formula  space group  method  ΔE_mix vs. I4/mmm Ag₃Cu₄ and I4/mmm Ag₃Pt₄ [meV/atom]
Ag₃Cu₃Pt  Cmcm  PBEsol  -54.38